Calculated properties

In the lab, Ta2Si (I4/mcm) shows a band gap of 0 eV (metallic, no gap). According to WC, Ta₂Si (ditantalum silicide) [I4/mmm, #139] has a calculated band-gap energy of 0.00 eV.
At the evGW0@r2SCAN level, La2SiBr2 [P-3m1] shows a calculated band-gap energy of 0.62 eV.
At the PBEsol+DMFT level, TiCr3C2N2 [C2/m] (on the lattice of HfCr3C2N2) shows a calculated band-gap energy of 0.00 eV.
According to PBEsol+DMFT, Bi2 Fe1 O6 Sr1 [R3, #146] (+1% uniaxial strain parallel to [0001]) has a calculated band-gap energy of 0.00 eV.
According to HSE06+D3, Br2 H6 S1 Se1 [R3m, #160] (+1% (0001) biaxial strain, out-of-plane dimension fixed) has a calculated band-gap energy of 5.43 eV.
At the HSEsol level, gamma-SeO2 [Pmc21] (-1% biaxial strain in the (001) plane) shows a calculated band-gap energy of 5.07 eV.
At the vdW-DF-cx level, Cr1 Ir3 Ru2 [Amm2, #38] (-1% uniaxial strain parallel to [010]) shows a calculated band-gap energy of 0.00 eV.
At the mTASK level, Sr2Si3O8 [C2/m] shows a calculated band-gap energy of 7.04 eV.
At the LDA level, Cu1 Mg1 Sc1 Zn1 [P-43m, #215] shows a calculated band-gap energy of 0.00 eV.
According to r²SCAN, Co6 Hf1 Sn1 [P4/mmm, #123] has a calculated band-gap energy of 0.00 eV.
According to r²SCAN, cubic perovskite cesium zinc trifluoride has a calculated band-gap energy of 4.62 eV.
According to HSE12, Hf3Te2 [I4/mmm] has a calculated band-gap energy of 0.00 eV.
According to rSCAN, Fe1 Ir3 [Pm-3m, #221] (with the lattice vectors of UIr₃) has a calculated band-gap energy of 0.00 eV.
According to HSE06, Cd1 Ge2 I2 O2 [C2/m, #12] has a calculated band-gap energy of 2.68 eV.
At the vdW-DF-C09 level, Ag3 Li4 Rh1 [R-3m, #166] shows a calculated band-gap energy of 0.00 eV.
According to SCAN+rVV10, Ga1 N1 Zr6 [R-3, #148] (with the lattice vectors of Ti₆GaN) has a calculated band-gap energy of 0.00 eV.